Calculated properties

| crystal | space group | system | method | remark | result |
|---|---|---|---|---|---|
| amorphous In-Zn oxide (In:Zn = 1:1) | - | metal atom (of those within 4 Å) whose 1s level changes most at an O vacancy (charge +2) | r2SCAN ΔSCF | not checked against measurements; a learned potential made the glass; some sites aren't minima in HSE06; some sites include a lasting rearrangement of the glass | site-to-site variation (1σ) in the In 3d core-level shift across the 7 sites where the atom in question is In 0.28 eV |
| zinc-blende GaAs | F-43m, #216 | Zn_{i}, at the chemical-potential limit giving the lowest formation energy, Δμ(Zn) = 0 eV (elemental reference) | r2SCAN with HSE06 band edges | a lower state may be missing; the defect may not keep this charge in a larger cell; not checked against measurements | ΔEf(q = -1) with the Fermi energy at the VBM 5.19 eV |
| rearranged NH2- and NH-terminated amorphous Si3N4 surface in which 3.4 NH2 groups per nm² have been replaced by chlorine | - | periodic surface cell, 1.16 nm² in area | r2SCAN+rVV10 | a rebuilt layer, which a real surface needn't reach; one patch of a glass that a learned potential made | ⟨q_Bader⟩, added Cl, CN_Si = 1 -0.79 e; mean Cl-Si bond distance for added Cl coordinated to 1 Si 2.063 Å |
| CH3CHOH* → CH2CHOH* + H* on Ir(111) | - | - | harmonic transition-state theory on RPBE//rev-vdW-DF2 | - | decadic logarithm of the forward rate coefficient in s⁻¹ at 200 °C 5.6; decadic logarithm of the forward rate coefficient in s⁻¹ at 300 °C 6.9; decadic logarithm of the forward rate coefficient in s⁻¹ at 400 °C 7.7; log10 kb (s⁻¹ per site, unit coverages) at 300 °C 6.5 |
| isolated S⁰–Ta⁰ atom pair | - | ΔE = E_pair − ΣE_atom, lowest electronic state identified | scalar-relativistic LDA | not checked against measurements; lacks spin-orbit coupling, which matters here | two-body interaction energy at 1.5 Å separation 6.603 eV; two-body interaction energy at 1.6 Å separation 0.859 eV; two-body interaction energy at 1.8 Å separation -5.124 eV; two-body interaction energy at 2 Å separation -6.998 eV |
| In-Ga-Zn oxide (amorphous, 2:1:3 metal atomic ratio) | - | Zn atom (bonded to 4 O; 3.95 Å from the defect) at interstitial H (charge -1; as H on metal; nearest metals In at 1.7 Å, Ga at 2.6 Å, Zn at 2.7 Å, Ga at 2.8 Å and Zn at 3.1 Å) | DFT-r2SCAN | not checked against measurements; a learned potential made the glass; usually not the lowest form at this charge; includes a lasting rearrangement of the glass; without the cell's charged background, about 0.2 eV higher per unit of positive charge; with the core hole its sign may differ | Zn 1s binding energy shift without final-state effects, relative to the Zn average in the defect-free film -0.14 eV; initial-state Zn 1s core-level shift (CLS) from the same atom's binding energy in the pristine structure -0.15 eV |
| amorphous InGaZnO4 | - | O atom (bonded to 2 In and 1 Ga at 1.90 to 2.12 Å), defect-free, quenched sample 4 | HSE06 on r2SCAN geometries | such values missed their lab check; a learned potential made the glass | ¹⁷O quadrupolar coupling constant C_Q 5.53 MHz |
| amorphous Al2O3 surface with 7.2 F atoms per nm² | - | reaction MoF6 → MoF5* + F*, 1.11 nm² of surface per supercell | r2SCAN+rVV10 | not checked against measurements; one patch of a glass that a learned potential made; the slab has a lower form | energy change of reaction from isolated reactants to adsorbed products -2.10 eV |